First-principles data

Task: estimate the r2SCAN+rVV10 with HSE06 band edges result for Pmc21 InGaN2(100) [wurtzite (11-20)] on I-42d MgGeP2(100).
Answer: valence band offset of the film with respect to the substrate -0.75 eV and conduction band offset of the film with respect to the substrate -1.24 eV

Q: What does r2SCAN+rVV10 give for ZrRu(100) (Pm-3m)/HgPo(100) (Fm-3m)?
A: The work of separation per unit area is 3.48 J m⁻², the minimum distance across the interface d_min is 3.16 Å and the ΔΦ (film relative to the substrate) is -0.13 eV.